compound  case  theory  remark  Eel(S = 0) − Eel(S = 1) [eV]
gaseous Bi(OH)  name: hydroxobismuth  r2SCAN-D4//ωB97X-D3(BJ)  the singlet is spin-contaminated, so the true gap is probably about twice this  0.28